| Crystal | Case | Functional | Remark | Result |
|---|---|---|---|---|
| NH3* + F* → NH2* + HF* reaction on the (131) facet of C54-phase TiSi2 (Si/Ti-terminated, a < b < c) | - | rev-vdW-DF2 | - | breaking N-H bond distance at the TS 4.78 Å; transition-state H–F distance for the bond being formed 0.96 Å; TS imaginary mode frequency with a frozen slab (absolute value) 215 cm-1; net adsorbate charge at the transition state from Bader analysis -0.52 e; zero-point vibrational energy correction to the forward reaction barrier -0.14 eV |
| NH* dissociation into H* and N* on Ir(211) with 9.1 preadsorbed NH per nm² | periodic surface cell of 1.09 square nanometres | rev-vdW-DF2 | the barrier may be too high, as the path starts above the reactants' lowest state; the layer rearranges into a higher form than its reference, and a lower one may exist | breaking N-H bond distance at the TS 1.51 Å; TS imaginary mode frequency with a frozen slab (absolute value) 1126 cm-1; net adsorbate charge at the transition state from Bader analysis -0.56 e; zero-point vibrational energy correction to the forward reaction barrier -0.21 eV |
| step Ti(N(CH3)2)2(NH3)Cl2* → Ti(N(CH3)2)2(NH2)Cl2* + H* on the (100) facet of TiN with mixed N–Ti termination | - | rev-vdW-DF2 | - | breaking N-H bond distance at the TS 1.38 Å; TS imaginary mode frequency with a frozen slab (absolute value) 1435 cm-1; net adsorbate charge at the transition state from Bader analysis -0.72 e; zero-point vibrational energy correction to the forward reaction barrier -0.13 eV |
| the reaction Hf(N(CH3)2)(NH2)(Cp)* → Hf(HN(CH3)2)Cp(NH)* on Hf/N-terminated HfN(100) | - | rev-vdW-DF2 | - | breaking N-H bond distance at the TS 1.26 Å; transition-state N–H distance for the bond being formed 1.34 Å; TS imaginary mode frequency with a frozen slab (absolute value) 1205 cm-1; net adsorbate charge at the transition state from Bader analysis -0.45 e; zero-point vibrational energy correction to the forward reaction barrier -0.17 eV |
| N2H4* dissociating to NH2NH* + H* on Ru(0001) at 3.1 Me-amd/nm² | 1.59 nm² cell, Me-amd: N,N'-dimethylacetamidinate | rev-vdW-DF2 | - | breaking N-H bond distance at the TS 1.42 Å; TS imaginary mode frequency with a frozen slab (absolute value) 1223 cm-1; net adsorbate charge at the transition state from Bader analysis -0.20 e; zero-point vibrational energy correction to the forward reaction barrier -0.26 eV |
| the reaction N2H4* → NH2NH* + H* on Rh(111) precovered with 1.3 (Cp) per nm² | 1.57 nm² cell | rev-vdW-DF2 | - | breaking N-H bond distance at the TS 1.55 Å; TS imaginary mode frequency with a frozen slab (absolute value) 841 cm-1; net adsorbate charge at the transition state from Bader analysis -0.03 e; zero-point vibrational energy correction to the forward reaction barrier -0.22 eV |